With PBEsol, we obtain for Ni2CuIn [Pmmn] a density of states within about 0.2 eV of the Fermi level of 0.467 states/eV per atom.

Calculations on delta-Al3Ni2 with WC yield a density of states within about 0.2 eV of the Fermi level of 0.260 states/eV per atom.

With OFR2, we obtain for CrTi2HfN4 [R3m, No. 160] (at 8 GPa) a density of states within about 0.2 eV of the Fermi level of 0.307 states/eV per atom, a spin polarisation near the Fermi level of -23.33 % and a largest spin moment on one atom of 2.226 μB.

Calculations on AsSb5 [Cm, No. 8] (-2.4% biaxial strain in the (001) plane, other dimensions held) with LDA yield a density of states within about 0.2 eV of the Fermi level of 0.147 states/eV per atom.